Calculated properties

HSE06+D3 predicts that In2SnTe (I-42d) has a computed band gap of 0.54 eV.
r²SCAN+rVV10 predicts that La5Pt2O12 (C2/m) has a computed band gap of 0.00 eV.